According to r2SCAN+rVV10, AgZn3InS5 (No. 1) (anion: S) has an energy of hydrolysis to H2S of 0.07 eV per H₂O. At the r2SCAN+rVV10 level, SiAsS (P-1) (anion: S) shows an energy of hydrolysis to H2S of -1.47 eV per H₂O.